Relaxed structures from a DFT study of these cases:
- an O vacancy with added H near the interface of amorphous SiO2 on amorphous InGaZnO4 (model 2)
- an O vacancy near the interface of amorphous SiO2 on amorphous InGaZnO4 (model 2)

They can include metastable forms and reference structures, such as a clean host or a free molecule. Learned potentials proposed many of the starting structures, and made any amorphous part.

A periodic cell (Ga20In20O149Si35Zn20, charge -2), relaxed in HSE06:
244
Lattice="11 0 0 0 11 0 0 0 26.7144" pbc="T T T"
O 6.929 1.38 0.119
In 8.33 5.663 0.052
In 0.01 9.052 0.124
O 3.546 9.111 0.123
Zn 9.009 1.139 0.208
O 7.213 3.874 0.507
Zn 10.688 3.512 0.642
O 6.719 6.866 0.725
O 6.837 9.441 0.926
Zn 5.89 0.101 1.022
O 9.754 10.563 1
Ga 2.54 10.58 1.129
Zn 2.702 7.617 1.249
O 9.794 7.88 1.392
O 9.457 2.393 1.72
O 3.989 6.292 1.709
O 4.224 0.045 1.839
Zn 2.3 2.603 1.787
O 1.475 9.209 1.811
O 9.03 5.322 2.042
O 0.939 4.089 2.059
O 1.619 0.886 2.178
In 8.516 9.248 2.313
Zn 10.719 6.526 2.359
Zn 10.524 0.783 2.475
In 7.879 3.421 2.609
In 5.749 6.67 2.603
O 3.536 3.401 2.944
O 1.518 6.864 2.913
In 2.867 5.307 3.228
O 6.567 2.032 3.405
O 7.475 7.643 3.449
Ga 4.534 10.296 3.531
O 8.884 10.878 3.526
O 6.746 5.083 3.644
Ga 1.611 8.604 3.653
O 3.506 8.79 3.735
Ga 8.494 5.969 3.813
O 6.336 10.221 3.786
In 0.078 3.655 3.898
Zn 4.766 2.432 4.053
O 0.105 1.666 4.229
Zn 1.86 0.848 4.353
O 9.117 4.046 4.365
O 4.445 6.305 4.412
O 10.103 6.655 4.371
Ga 7.315 0.703 4.489
O 3.833 0.655 4.556
O 0.883 10.021 4.615
O 1.545 4.693 5.086
Zn 6.885 8.683 5.138
Zn 9.995 0.033 5.182
Ga 5.715 5.181 5.348
O 1.756 7.796 5.535
Ga 3.692 7.754 5.463
O 4.517 3.708 5.591
O 8.61 1.377 5.688
O 5.024 9.033 5.961
O 8.419 9.503 5.981
O 6.601 6.762 6.142
O 2.256 1.882 6.243
Ga 2.735 3.671 6.172
In 0.191 6.383 6.176
O 6.167 0.997 6.264
In 8.995 3.304 6.44
O 7.005 4.258 6.405
Ga 1.073 9.501 6.481
In 4.341 0.05 6.564
O 10.985 10.999 6.899
O 9.491 5.358 6.99
O 3.91 6.7 7.003
Zn 6.127 2.751 7.319
Ga 7.728 5.856 7.33
O 2.691 9.895 7.254
Zn 7.873 0.506 7.367
Ga 0.821 1.534 7.409
O 10.834 3.078 7.446
O 10.843 8.331 7.429
Zn 5.503 7.742 7.535
Ga 9.001 8.865 7.575
O 2.771 4.146 7.93
O 7.998 2.371 8.165
O 1.001 6.087 8.21
Ga 2.92 6.007 8.37
O 8.184 7.428 8.365
O 4.359 0.681 8.598
O 8.357 10.193 8.684
Zn 3.269 2.504 8.898
Zn 0.077 4.439 8.86
O 5.358 3.131 9.037
O 7.162 5.295 9.035
O 5.397 8.863 9.005
O 1.589 1.422 9.07
In 3.49 9.759 9.203
Ga 0.563 7.823 9.252
O 2.484 7.788 9.508
O 4.241 5.925 9.69
Ga 8.524 2.734 9.882
Ga 5.63 4.739 9.921
Ga 8.597 6.209 9.917
O 0.389 9.579 10.011
Zn 9.678 10.523 10.066
O 9.84 1.474 10.161
O 9.381 4.408 10.21
O 10.223 7.095 10.265
In 5.268 1.425 10.435
Ga 0.582 1.868 10.524
In 6.791 8.875 10.515
O 0.866 3.719 10.699
O 3.615 2.631 10.855
Ga 3.564 7.1 11.087
O 3.357 10.512 11.093
O 7.284 2.184 11.157
O 7.767 7.096 11.332
O 6.011 10.709 11.292
O 8.576 9.697 11.52
Ga 2.535 3.861 11.6
O 5.984 4.86 11.7
In 1.44 10.016 11.744
O 5.162 7.945 11.788
O 2.751 5.647 11.911
Zn 10.46 4.576 11.992
O 0.781 1.01 12.108
In 9.609 7.9 12.332
O 2.564 8.187 12.326
In 7.56 0.383 12.478
Zn 6.734 3.466 12.763
O 10.741 6.23 12.842
In 4.197 9.581 12.854
In 6.509 6.483 13.041
Zn 1.541 6.659 13.223
O 2.226 3.462 13.333
O 0.16 9.125 13.284
O 6.232 1.807 13.556
O 10.18 3.301 13.631
O 7.995 4.705 13.673
O 2.361 10.466 13.793
In 0.885 2.025 13.926
O 8.848 0.395 14.001
In 3.895 4.715 14.027
O 8.297 7.662 13.976
O 5.568 10.44 14.113
Si 1.082 9.772 14.474
Si 9.091 4 14.637
Si 5.602 0.914 14.759
O 2.32 6.309 15.032
O 0.167 10.985 15.104
O 4.143 1.453 15.205
O 4.116 8.175 15.237
Si 5.513 7.301 15.337
Si 9.536 10.839 15.306
O 8.236 2.955 15.548
Si 8.225 8.072 15.524
O 1.501 8.74 15.63
O 9.182 9.34 15.748
O 1.664 2.336 15.76
O 9.882 4.882 15.776
Si 2.675 7.639 15.846
O 6.659 8.29 15.938
O 6.563 1.002 16.077
Si 3.183 2.31 16.171
O 3.892 3.806 16.277
O 5.173 6.106 16.439
Si 7.92 1.74 16.549
O 9.183 0.747 16.59
O 8.694 6.989 16.618
Si 9.459 5.684 17.113
Si 4.742 4.784 17.253
O 2.869 7.59 17.463
O 3.228 1.753 17.686
O 6.045 4.067 17.827
O 7.804 2.249 18.081
O 8.524 4.806 18.092
O 10.656 6.17 18.092
O 0.799 0.774 18.42
O 3.802 5.045 18.528
Si 7.434 3.733 18.559
Si 2.083 1.735 18.794
Si 2.73 7.979 19.012
O 1.52 3.187 19.23
O 3.092 9.525 19.323
O 9.894 9.79 19.258
O 1.253 7.597 19.529
Si 10.923 0.026 19.555
Si 0.003 6.591 19.612
O 2.894 1.091 20.05
Si 3.931 5.562 20.047
O 3.723 7.15 19.978
O 7.331 3.749 20.171
O 10.034 1.132 20.358
O 0.319 5.223 20.445
O 9.869 7.452 20.423
Si 2.626 10.562 20.478
Si 1.415 4.036 20.603
Si 9.394 8.987 20.611
O 1.032 10.412 20.583
O 5.374 5.366 20.68
O 2.83 4.762 20.92
O 7.809 9.023 21.003
Si 6.509 4.467 21.355
Si 9.497 0.6 21.792
O 1.103 2.966 21.785
O 9.916 9.989 21.843
O 7.878 0.536 21.907
O 3.284 10.349 21.912
O 7.427 5.454 22.211
Si 7.352 10.012 22.238
O 5.793 3.347 22.266
O 5.761 9.901 22.323
O 10.14 1.568 22.906
Si 4.461 10.594 22.966
Si 0.554 2.329 23.158
O 4.838 1.13 23.265
O 9.669 4.992 23.405
O 8.848 7.392 23.382
Si 8.301 5.864 23.497
Si 5.257 2.643 23.589
O 7.934 9.734 23.732
O 1.439 1.267 24.027
O 3.91 3.351 24.189
O 0.536 3.523 24.229
O 0.962 6.044 24.306
O 3.972 9.931 24.343
Si 8.921 8.638 24.415
Si 10.813 4.919 24.515
O 6.411 2.769 24.731
O 3.242 7.392 24.799
O 7.553 5.597 24.871
O 10.354 9.124 24.888
Si 2.088 6.42 25.404
Si 4.038 8.694 25.371
O 5.613 8.33 25.474
Si 1.209 1.314 25.653
Si 3.448 3.545 25.723
O 8.188 8.143 25.8
O 2.8 5.008 25.908
O 10.232 4.917 26.044
O 10.772 1.854 26.155
O 2.342 2.43 26.27
O 1.56 10.87 26.269
Si 6.331 2.84 26.355
O 1.345 7.184 26.606
Si 6.773 8.224 26.563
O 4.742 3.161 26.655
